| Crystal | Theory | ρ_mass [g/cm^3] | Atomic density (N) [atoms/nm³] | Mean cation coordination number |
|---|---|---|---|---|
| magnesium silicon tantalum oxide glass (Si/(Mg+Si+Ta) = 0.37, Ta/(Mg+Si+Ta) = 0.15) | a learned potential | 3.751 | 78.457 | 4.679 |